Calculated properties

With G0W0 from r²SCAN, before the exciton, we obtain for orthorhombic CaNaAsO4 (space group Pnma) a calculated Eg (G0W0, no excitonic correction) of 7.10 eV.

Calculations on vlasovite (ZrNa2Si4O11) (space group C2/c) with G0W0 from r²SCAN, before the exciton yield a calculated Eg (G0W0, no excitonic correction) of 7.82 eV.

With G0W0 from r²SCAN, before the exciton, we obtain for orthorhombic ZrK2SiO5 (space group Cmcm) a calculated Eg (G0W0, no excitonic correction) of 6.44 eV.

Calculations on LiZn2InSe4 (space group P-42m) with G0W0 from r²SCAN, before the exciton yield a calculated Eg (G0W0, no excitonic correction) of 2.59 eV.